## CdAl₂O₄ (cadmium aluminum oxide) (space group R3m), with the lattice vectors of CdGa₂O₄
DFT-PBEsol results
mean distance to the nearest neighbour: 1.946 Å
mean distance from the Al site to its first shell of neighbours: 1.950 Å

## AuBe5-type HfNi₅, +4.5% shear deformation between [110] and [001]
DFT-PBEsol results
mean distance to the nearest neighbour: 2.417 Å
shortest distance from Hf to its first shell of neighbours: 2.692 Å
longest distance from Hf to its first shell of neighbours: 2.904 Å

## hexagonal La₂O₃, [11-20] axis strained by +3%, remaining dimensions unchanged
DFT-PBEsol results
mean distance to the nearest neighbour: 2.437 Å
shortest distance from La to its first shell of neighbours: 2.376 Å
longest distance from La to its first shell of neighbours: 2.755 Å

## TiAl2 (space group Immm), on the lattice of NiAl2
DFT-PBE results
mean distance to the nearest neighbour: 2.605 Å
mean distance from the Ti site to its 10 nearest neighbours: 2.631 Å